Calculated properties

Formula; Space group; Functional; Remark; Theoretical energy gap [eV]; experiment
Sr₂FeNbO₆; No. 87; r2SCAN+rVV10; not the ground state; 0.95; Sr2FeNbO6 (cubic double perovskite, Fm-3m): band gap = 2.06 eV